{"formula": "3R-WS2", "sg": "R3m", "case": "sheet, 5 layers", "xc": "PBE+D3(BJ)", "cleaving energy [J/m^2]": 0.58}